| formula | space group | system | method | remark | result |
|---|---|---|---|---|---|
| Al2NP | Pmn21 | at 3 GPa | DFT (LDA) | - | volume 13.9 Å^3/atom |
| potassium silver titanium fluoride KAgTiF6 | #149 | - | DFT-r2SCAN | doubtful: two programs disagree under PBEsol | c-axis lattice parameter 5.111 angstrom |
| BeAg2PbTe3Se | P1 | - | DFT-r2SCAN | - | density of states within about 0.2 eV of the Fermi energy 0.100 states/eV per atom |
| indium gallium aluminum nitride InGa3Al2N6 | #115 | - | PET-OMAD-S (machine-learned potential) | - | G_H 88.43 GPa; VRH Young's modulus 227.1 GPa; second-order elastic constant C11 325.1 GPa; second-order elastic constant C12 61.03 GPa; second-order elastic constant C13 141.3 GPa; second-order elastic constant C33 241.6 GPa |
| Sr3MgN | Pm-3m | - | WC | - | density of states within about 0.2 eV of the Fermi energy 0.763 states/eV per atom |
| MgTi2Pt2 | Immm | - | DFT-PBEsol | - | volume 16.6 Å^3/atom |
| palladium iridium germanide PdIrGe | #129 | - | DFT-PBEsol | without LO-TO splitting | highest optical phonon frequency at Γ 283 cm-1 |
| CuGa3P2Se2 | P-4m2 | - | DFT-HSE06 | - | computed band gap 1.54 eV |